Computed values

We ran ωB97M-V//r2SCAN+rVV10 on the reaction [C5H7O2]* + Hf(MeCp)2Me2 → Me* + [C5H7O2]Hf(MeCp)2Me* (Hf(MeCp)2Me2 = dimethylbis(methylcyclopentadienyl)hafnium) at a full inhibitor layer of acetylacetone (enol) (bound by Hacac + OH* → C5H7O2* + H2O; 3.3 per nm²) on amorphous HfO₂ with 6.7 OH per 100 Å² of surface (surface cell area 1.19 nm²) (remark: not checked against measurements; from a constrained structure, not a true saddle; one patch of a glass that a learned potential made) and found that its transition-state energy (relative to the separated reactants) is 2.00 eV and its activation barrier (from the adsorbed state) is 2.83 eV.